| crystal | symmetry | functional | valence spin splitting [meV] | valence spin splitting coefficient α [eV Å] | conduction spin splitting [meV] | conduction spin splitting coefficient α [eV Å] |
|---|---|---|---|---|---|---|
| K2B12F12 | C2/c | r²SCAN + spin-orbit coupling | 0.00 | 0.00 | 0.00 | 0.00 |
| PbSe2O5 | No. 14 | r²SCAN + spin-orbit coupling | 0.00 | 0.00 | 0.00 | 0.00 |